Simulation summary

[GW (G0W0@r2SCAN)] Ge4Se3Te (Pm): calculated band gap = 1.03 eV
[PET-OMat-S (machine-learned potential)] LuCu2Al3 (P6/mmm) (remark: without LO-TO splitting): highest zone-center phonon = 464 cm⁻¹
[PET-OMat-S (machine-learned potential)] RhNiCu5 (#8): lowest optical phonon at the zone centre (negative if imaginary) = 94.41 cm⁻¹
[r2SCAN+rVV10] Ta2MoSe4Te2 (#156), +4.5% (0001) biaxial strain, out-of-plane dimension fixed: density of states within about 0.2 eV of the Fermi level = 0.708 states/eV per atom, energy relative to the unstrained cell = 54.29 meV/atom, mean in-plane stress, positive in tension = 7.262 GPa